HISS + one-dimensional multiphonon theory with HSE06 coupling predicts that Mn on In's site in bixbyite In2O3 (Ia-3) (on the In site with 6 O neighbours at a mean 2.18 Å, net spin 3 μB at charge +1 and 4 μB at charge 0, in a metastable form at charge 0) (remark: the carrier changes its orbital on the way; the host also self-traps holes; such values missed their lab check badly, and real capture can be far faster) has a hole capture cross-section σ_p at 300 K via direct multiphonon emission, defect charge q = 0 before capture of 7.3e-17 cm². rev-vdW-DF2 gives an ordered monolayer of the carboxylic acid C12H24O3 (R-COOH → RCOO* + ½ H2, R = 11-hydroxyundecyl) on (111) face of bare silver (molecules packed at 5.56 per nm², 2 to a cell) (remark: this kind of calculation missed its lab check) a z_max(molecules) − z_max(uncoated surface), excluding H atoms of 16.2 Å. r2SCAN meta-GGA gives Mn substituting for Ti at the cation-centred (111) coherent twin boundary in TiN (Fm-3m) a Bader charge of Mn at the site nearest the fault plane of 1.17 e, a nearest-neighbour distance of Mn at the site closest to the fault plane of 2.213 Å, a Bader charge on Mn in the bulk-like region far from the fault of 1.35 e, a nearest-neighbor distance of Mn far from the fault of 2.15 Å and a relaxation volume at a bulk-like site far from the fault plane of 1.0 Å³. ωB97M-V//r2SCAN+rVV10 gives BCl3 on beta-Si3N4 (10-10) having 4.5 NH2/nm² plus 4.5 NH/nm² (molecular adsorption, coverage 0.76 nm⁻²) (remark: not checked against measurements) a ΔE_ads (negative means binding) of -1.84 eV. PBEsol on r2SCAN geometries gives one impact of a neutral 25 eV Ar atom on clean (-111) surface of monoclinic HfO2 (75° from the surface normal, b = 1.67 Å from Hf (0.9 Å below top) and b = 1.94 Å from O (0.4 Å below top), T_slab = 0 K, at the peak-force instant of the projectile) (remark: not checked against measurements; one trajectory, not a mean) an E_pot − E_pot(slab at rest, projectile at ∞) of 3.28 eV. harmonic transition-state theory on r2SCAN+rVV10//rev-vdW-DF2 gives the reaction RuCl2(CO)3* + BH2* → RuCl(CO)3* + BH2Cl* on Ru(0001) (remark: the same calculation in rev-vdW-DF2 missed its lab check on barriers; a ligand is bound by another atom than usual; only an estimate, as no saddle converged) a 300 °C reverse rate constant per site at unit coverages, log10(k/s⁻¹) of 5.3. B3LYP-D4/C-PCM gives the reaction in water in which HF, acting with H3PO4, cleaves the Si–N bond of a Si(CH3)(OH)2-NHSiH3 cluster used to model SiCN (microsolvated by 3 additional H2O, c(preassociated etchant) = 1 mol/L, associative path) (remark: this method missed its lab check; ωB97M-V's Si-N barriers are far below those from measured etch rates) a rise in G at 25 °C evaluated between the same two points as the ωB97M-V barrier of 31.1 kJ/mol. DD-PBE0 on r2SCAN geometries gives an added Ni atom in a-MgAl2O4 (in charge state +1, mean value across supercells) (remark: not checked against measurements; a learned potential made the glass) a ΔE‡ for 10 Å migration from the lowest-energy site of 1.64 eV. HSE06 hybrid DFT predicts that an O-vacancy–2F complex near the interface of an Al2O3 overlayer on Ge(001) (located 0.4 Å into the amorphous Al2O3 film from interface 1, the upper (001) germanium surface) (remark: one site in one model; not checked against measurements) has a total detachment energy of 2 F to free atoms at unchanged charge state 0 of 8.62 eV, a binding energy vs. 2 free F atoms (bound if > 0), Fermi energy at the valence-band maximum of Ge of 8.62 eV, an energy to remove 2 F atoms to the free-atom limit, Fermi level at the Ge midgap of 8.62 eV and an energy released on binding 2 free F atoms, E_F = E_CBM of Ge of 8.62 eV. r2SCAN+rVV10 gives bare tetragonal SrTiO3(001), TiO2-ended, after 7.4 O per nm² were each replaced by 2 Cl (in-plane supercell area: 1.21 nm2) (remark: a rebuilt layer, which a real surface needn't reach) a ⟨q_Bader⟩ before modification, lifted surface Ti bonded to 3 added Cl of 2.29 e, a mean Bader charge after the modification, lifted surface Ti bonded to 3 Cl of the added atoms of 2.12 e, a mean d(Ti–O) of intact back bonds before modification (lifted surface Ti bearing 3 added Cl) of 1.956 Å and an average length of the intact Ti–O back bonds after surface modification (lifted surface Ti bonded to 3 added Cl) of 1.765 Å. CCSD(T)//ωB97X-D3(BJ) predicts that the gas-phase dissociative ionization e⁻ + Ru(allyl)(CO)2 → Ru(allyl)(CO) + CO⁺ + 2 e⁻ (remark: not checked against measurements) has a 0 K thermochemical threshold energy of 16.01 eV. PBEsol on HSE06 geometries gives a substitutional gold impurity at the zirconium site (Au_Zr) in monoclinic ZrO2 (P2_1/c) (charge -2, spin 1/2, about C1 symmetry, nucleus: Zr with 7 O at 2.00 to 2.28 Å, 3.67 Å from the atom with the most spin) (remark: not checked against measurements; the sign means little, as η is near 1) a quadrupole interaction constant eQV_zz/h for zirconium-91 of -23.7 MHz.